Simulation summary

1. Ce1 O16 Zr7 in I-4m2, tetragonal: r2SCAN meta-GGA shear modulus 69 GPa, Young's modulus 183 GPa